First-principles data

1. K2ZnO2 (I4/mmm), temperature: 300: Boltzmann equation in PET-MAD (on a structure that the potential relaxed and DFT didn't) orientationally averaged κ_ph at T = 300 K from the BTE with MLIP force constants 2.60 W/(m K), lattice contribution to the thermal conductivity at 300 K, maximum over all directions (Boltzmann transport, machine-learnt potential) 3.20 W/(m K), lowest principal lattice thermal conductivity (LTC) at 300 K from a phonon BTE calculation with a machine learning potential (MLP) 2.30 W/(m K), MLIP-based Boltzmann-transport lattice thermal conductivity anisotropy (highest/lowest direction) at 300 K 1.39, average isotopically pure lattice thermal conductivity at 300 K (BTE, machine-learning potential) 2.60 W/(m K), mean ratio of phonon linewidth to phonon frequency at 300 K from the Boltzmann equation with MLIP force constants 5.3 %
2. tetragonal Li2ZnTiO4 (I-4, tetragonal), temperature: 300: Boltzmann equation in PET-MAD, on a structure that the potential relaxed and DFT didn't orientationally averaged κ_ph at T = 300 K from the BTE with MLIP force constants 11.85 W/(m K), lattice contribution to the thermal conductivity at 300 K, maximum over all directions (Boltzmann transport, machine-learnt potential) 12.91 W/(m K), lowest principal lattice thermal conductivity (LTC) at 300 K from a phonon BTE calculation with a machine learning potential (MLP) 11.33 W/(m K), MLIP-based Boltzmann-transport lattice thermal conductivity anisotropy (highest/lowest direction) at 300 K 1.14, average isotopically pure lattice thermal conductivity at 300 K (BTE, machine-learning potential) 12.34 W/(m K), mean ratio of phonon linewidth to phonon frequency at 300 K from the Boltzmann equation with MLIP force constants 1.2 %